{"compound": "VIrRhCo", "space_group": "P2/m, monoclinic", "method": "SevenNet-l3i5 (machine-learned potential)", "bulk modulus [GPa]": 244}
{"compound": "KMnSbI₆", "space_group": "P312, trigonal", "method": "PBEsol", "bulk modulus [GPa]": 11}
{"compound": "Mg₂HfZn₃", "space_group": "P4/mmm, tetragonal", "method": "PET-OMAD-S (machine-learned potential)", "bulk modulus [GPa]": 70}
{"compound": "Zr₈Al₃In", "space_group": "Imm2, orthorhombic", "method": "r2SCAN", "bulk modulus [GPa]": 107}
{"compound": "MgLa2ZrO6", "space_group": "P21/c", "method": "PBEsol", "bulk modulus [GPa]": 147}
{"compound": "Zr₄N₃O", "space_group": "Cmmm, orthorhombic", "method": "SevenNet-0 (machine-learned potential)", "bulk modulus [GPa]": 248}
{"compound": "La₆Ru₂Zn", "space_group": "C2/m, monoclinic", "method": "PBEsol", "bulk modulus [GPa]": 41}
{"compound": "Nb₃IrPt₂", "space_group": "P4/mmm, tetragonal", "method": "PET-OMAD-S (machine-learned potential)", "bulk modulus [GPa]": 230}